First-principles data

| formula | system | method | remark | log10 of the forward rate coefficient in s⁻¹ at 200 °C | log10 of the forward rate coefficient in s⁻¹ at 300 °C | log10 of the forward rate coefficient in s⁻¹ at 400 °C |
|---|---|---|---|---|---|---|
| reaction Rh(C2H4)2(acac)* → Rh(CH3C(O)CHC(CH2)O)(C2H4)2* + H* on Rh(211) precovered with 7.9 O per nm² | 1.78 nm² cell, acac: acetylacetonate | harmonic transition-state theory on optB88-vdW//rev-vdW-DF2 | the same calculation in rev-vdW-DF2 missed its lab check on clean surfaces' barriers; the surface itself rearranges; may be too fast, as any rise to the separated fragments isn't counted | -4.0 | -1.1 | 0.9 |
| dissociation of adsorbed H2O2 into 2 adsorbed OH on Ir(111) at a Cl precoverage of 7.8 nm⁻² | surface cell area 1.03 nm² | harmonic transition-state theory on RPBE//rev-vdW-DF2 | the layer rearranges into a higher form than its reference, and a lower one may exist; the saddle has no imaginary mode on a rigid slab; the search may have missed a lower arrangement of the layer; the saddle is mainly another motion than the bond's breaking; the reactant is unbound in this method, so this means little | 10.2 | 10.6 | 11.0 |